With r²SCAN+U, we obtain for Li3Cu3Mg15Ni16TaO38 (R3) a net magnetic moment of 0.01 μB/atom.
With r²SCAN+rVV10, we obtain for the tin sulfide Sn4S5 (I4/m) a net magnetic moment of 0.00 μB/atom.
With r2SCAN, we obtain for Lu10Bi2Pt2Sn7Ge3O42 (P-3m1) a net magnetic moment of 0.00 μB/atom.
Calculations on Sc3AlB8 (P6/mmm) with r2SCAN yield a net magnetic moment of 0.00 μB/atom.
Calculations on PbSe2 (Pa-3) with r²SCAN+rVV10 yield a net magnetic moment of 0.00 μB/atom.
With r²SCAN+U, we obtain for FeAl2V3O12 (C2/m) a net magnetic moment of 0.00 μB/atom.
With r2SCAN, we obtain for the lithium titanium oxide Li2TiO2 (P63/mmc) a net magnetic moment of 0.00 μB/atom.
With r2SCAN, we obtain for indium monosulfide (Fm-3m) a net magnetic moment of 0.00 μB/atom.
With r2SCAN, we obtain for LiErMgWN4 (Pc) (remark: 4f moments left out) a net magnetic moment of 0.00 μB/atom.
Calculations on the zirconium niobium nitride Zr3NbN4 (C2/m) with r2SCAN yield a net magnetic moment of 0.00 μB/atom.
Calculations on ordered Mg0.125Zn0.875O (F-43m) with r2SCAN yield a net magnetic moment of 0.00 μB/atom.
Calculations on the lead tin oxide PbSn2O6 (P21/c) with r2SCAN yield a net magnetic moment of 0.00 μB/atom.
Calculations on the Li-Ni-Ir-Zn compound Li3NiIr5Zn (P1) with r2SCAN (remark: the magnetic order is undecided) yield a net magnetic moment of 0.06 μB/atom.
Calculations on Fe5O4S (P63/mmc) with r2SCAN yield a net magnetic moment of 0.00 μB/atom.
With HSE06+D3, we obtain for TiS2 (P63/mmc) a net magnetic moment of 0.00 μB/atom.
With r2SCAN, we obtain for Ni2Be5 (P6/mmm) a net magnetic moment of 0.00 μB/atom.
Calculations on the Mg-Hf-Co compound MgHfCo4 (F-43m) with r2SCAN yield a net magnetic moment of 0.90 μB/atom.
Calculations on Hg2SiSe4 (I41/a) with r²SCAN+rVV10 yield a net magnetic moment of 0.00 μB/atom.
Calculations on the silver bismuth nickel oxide Ag3BiNiO6 (C2) with r²SCAN+U yield a net magnetic moment of 0.00 μB/atom.
Calculations on the Hf-Zr-Ti-Pt compound HfZr2TiPt4 (Pm) with r2SCAN yield a net magnetic moment of 0.00 μB/atom.
With r2SCAN, we obtain for ordered Mg0.25Zn0.75Se (P-43m) a net magnetic moment of 0.00 μB/atom.
With r2SCAN, we obtain for Sr2CaOs9Pt3Sb36 (P-3) a net magnetic moment of 0.00 μB/atom.
With r²SCAN+rVV10, we obtain for WTe2 (Pnma) a net magnetic moment of 0.00 μB/atom.
With r2SCAN, we obtain for C54 niobium disilicide (Fddd) a net magnetic moment of 0.00 μB/atom.
With r2SCAN, we obtain for LiHf3B8 (P6/mmm) a net magnetic moment of 0.00 μB/atom.
With PBEsol, we obtain for LaScPd2SnTe (P-4m2) a net magnetic moment of 0.00 μB/atom.
Calculations on the zirconium aluminum silicide ZrAlSi (Cmcm) with r2SCAN yield a net magnetic moment of 0.00 μB/atom.
Calculations on CaLaSiI3 (P-3m1) with r2SCAN yield a net magnetic moment of 0.00 μB/atom.
Calculations on the La-Ag compound La3Ag (P4/mmm) with r²SCAN+rVV10 yield a net magnetic moment of 0.00 μB/atom.
With r²SCAN+rVV10, we obtain for scandium disilicate (P21/c) a net magnetic moment of 0.00 μB/atom.
With HSE06, we obtain for the thallium palladium telluride Tl2Pd3Te4 (Fddd) a net magnetic moment of 0.00 μB/atom.
Calculations on Ce2CdN2Se2 (P42/nmc) with r2SCAN yield a net magnetic moment of 0.00 μB/atom.